First-principles data

Task: estimate the LC-ωPBE-D3(BJ)/SMD//B3LYP-D4 result for the aqueous cleavage of the Si-Ge bond of Si(OH)2-Ge on an edge of a ten-atom cage cut from silicon and capped with H, as on a (100) face, with Si elsewhere (a cluster model of SiGe) by F⁻ (3 extra explicit H2O, [etchant] = 1 M, associative pathway) (remark: this method missed its lab check).
Answer: Gibbs energy of the product complex relative to the separated reactants (25 °C) -31.3 kJ/mol

Task: estimate the ωB97M-V/C-PCM//B3LYP-D4 result for aqueous Si–Si bond cleavage in SiF<sub>3</sub>-SiH<sub>3</sub> (a cluster model of silicon) by H2O with the assistance of NH<sub>3</sub> (3 extra explicit H2O, [etchant] = 1 M, associative pathway) (remark: this method missed its lab check).
Answer: Gibbs energy of the product complex relative to the separated reactants (25 °C) -147.0 kJ/mol